Simulation summary

bare cubic TaN(100), distorted, surface Ta atom (bonded to 5 N, and to Cl of the adsorbate; level with the adsorbate-free surface's top heavy atom) beside reacted Cl2 (split into 2 × Cl (on Ta)), coverage 0.65 per nm² by RPBE ΔSCF on r2SCAN+rVV10 geometries (remark: its lab check passed, but had no case like this; the thin slab distorts; the surface is metastable, as it has a lower form; the slab is probably too thin, so it may be 0.4 eV off; other products may be lower) → binding energy offset of the tantalum 4f7/2 photoemission peak from the substrate's own peak 0.16 eV